Computed values

Task: estimate the rev-vdW-DF2 result for the reaction Al(C2H5)(EtCp)* → Al(C2H5)* + (EtCp)* on Al/Ru-terminated RuAl(110).
Answer: Al-C distance in the transition state (breaking bond) 2.69 Å, magnitude of the transition state's imaginary frequency (rigid slab) 104 cm-1, net Bader charge on the adsorbate in the transition state 0.17 e and zero-point correction to the forward barrier 0.00 eV